| formula | system | theory | remark | electromechanical coupling coefficient k_t² [%] |
|---|---|---|---|---|
| wurtzite ZnO with Li on 4.17% of the cation sites and Y on 4.17% of the cation sites | stress-free, one quasi-random Zn44Li2Y2O48 cell | r2SCAN+rVV10 | not checked against measurements | 13.1 |
| wurtzite AlN with La on 33.3% of the cation sites | (0001) film at +3% biaxial strain, one quasi-random Al32La16N48 cell | r2SCAN | the same calculation in r2SCAN+rVV10 missed its lab check | 5.7 |